Computed values

When C4H10N8O6Sr [P-1, No. 2] is calculated with r2SCAN meta-GGA, the bandgap (r2SCAN, SOC not included) is 2.03 eV.

When C5H4N4O [P2_1/c, No. 14] is calculated with r2SCAN meta-GGA, the bandgap (r2SCAN, SOC not included) is 3.29 eV.

We ran r2SCAN meta-GGA on Ba4SrO5 [I4/m] and found that its bandgap (r2SCAN, SOC not included) is 2.53 eV.

We ran r2SCAN meta-GGA on C7H14Br2O3 [Pmn2_1, No. 31] and found that its bandgap (r2SCAN, SOC not included) is 4.42 eV.